Simulation summary

## Bi2PdRhSr (P2_1/m, monoclinic)
r2SCAN+rVV10 results
nearest neighbours (Rh–Bi): 2.66 Å
nearest neighbours (Pd–Bi): 2.73 Å
nearest neighbours (Sr–Pd): 3.22 Å

## Cs2Cu3F12Sn (R-3m, rhombohedral)
r²SCAN results
nearest neighbours (Cu–F): 1.89 Å
nearest neighbours (Sn–F): 1.98 Å
nearest neighbours (Cs–F): 3.11 Å